| crystal | symmetry | case | method | remark | electron affinity [eV] |
|---|---|---|---|---|---|
| (010)-oriented monoclinic YScO4 surface | Cm | slab thickness = 8.9 Å | r²SCAN | - | 1.2 |
| (110)-oriented monoclinic Sc3In2Te6 surface | C2/m | slab thickness = 11.9 Å | r2SCAN+rVV10+SOC | - | 4.7 |
| (11-20)-oriented trigonal Cd2SSe surface | P3m1 | slab thickness = 4.2 Å | GGA-PBEsol | - | 3.8 |
| InAl3P3Sb | R3m | (11-20) surface, 6.1 Å film | r2SCAN+D3(BJ) | - | 4.9 |
| In2AlAs2Sb | Cm | (010) surface, 4.3 Å film | HSE12 | - | 3.3 |
| La3ScO6 | Amm2 | (010) surface, 9.3 Å film | HSE12s+SOC | - | 1.6 |
| (11-20)-oriented rhombohedral Ga4AlP5 surface | R3m | slab thickness = 7.7 Å | HSEsol | - | 4.0 |
| InAlPSb | P3m1 | (11-20) surface, 4.2 Å film | PBEsol+D3(BJ) | - | 3.6 |
| (100)-oriented monoclinic HgGeSe surface | P2_1/m | slab thickness = 3.9 Å | GGA-PBEsol | - | 4.0 |
| (100)-oriented orthorhombic Na4TlI5 surface | Immm | slab thickness = 9.1 Å | GGA-PBEsol | - | 2.2 |
| MgSn4ZnO6 | - | neutral Zn-on-Sn antisite (ZnSn) (site 2 of 4) in a sheet, 36-atom supercell | HSE03 | doubtful | 2.5 |
| (010)-oriented monoclinic Ge3Se4 surface | C2/m | slab thickness = 7.4 Å | r²SCAN | - | 4.6 |